[LDA] BaSrHfSe4 (space group Pm) (remark: doubtful: it includes the strain energy of another functional's geometry): energy of mixing from Ba2HfSe4 and Sr2HfSe4 in the P21/m structure = 11.71 meV/atom